LDA gives a (0001)-oriented surface of Mg₂PtSn [P6₃/mmc] (8.4 Å thick film) (remark: doubtful: it includes the strain energy of another functional's geometry) an E_surf of 1.02 J/m^2. r2SCAN predicts that the (100) surface of Ag2Cu3 [P4/nmm] (11.5 Å film) has an E_surf of 1.39 J/m^2.